Calculated properties

Li4Ba3Bi4 in Immm
functional: r2SCAN+rVV10
worst-axis resistivity scaling figure of merit ρ0 × λ: 463 ×10⁻¹⁶ Ω m²

C20S2F14 in C2/m
functional: r2SCAN+rVV10
hole effective mass along the a axis: 4.6 m_e
b-axis hole effective mass: 5.2 m_e

CsRbAgP in Ama2
functional: r2SCAN+rVV10
electron density-of-states effective mass: 0.58 m_e
effective conduction band density of states (300 K): 1.1e+19 cm⁻³
CB1–CB2 separation: 0.32 eV
effective mass (holes): 2.4 m_e
density of states effective mass of holes: 2.3 m_e
effective valence band density of states (300 K): 8.8e+19 cm⁻³

Sc6CSb2 in Fm-3m
functional: r²SCAN
reflectance at 450 nm: 37 %
reflectance at 550 nm: 32 %
reflectance at 633 nm: 35 %
reflectance at 650 nm: 35 %

RbBa2CrCl8 in P-1
functional: r2SCAN+U+rVV10 shifted to the HSE06 gap
n∞: 1.79
ε_inf: 3.20
refractive index at 589 nm: 1.83
static electronic birefringence: 0.040
birefringence at 589 nm: 0.043
Abbe number (νd): 28

C12H8O2S in P21
functional: r2SCAN+rVV10
energy separation ΔE to the next valence band: 0.11 eV

MnRhTiS4 in Cm
functional: r²SCAN
Mn 3d electron count per atom (filled states): 5.3
centre of gravity of the occupied Mn 3d states with respect to the Fermi energy: -3.55 eV
Rh 4d electron count per atom (filled states): 7.9
centre of gravity of the occupied Rh 4d states with respect to the Fermi energy: -3.47 eV
Ti 3d electron count per atom (filled states): 2.7
centre of gravity of the occupied Ti 3d states with respect to the Fermi energy: -3.59 eV

FeNb3Se10 in Pm
functional: r2SCAN+rVV10
iron electric field gradient (Vzz): -5.74 ×10²¹ V/m²
quadrupole asymmetry parameter for iron: 0.57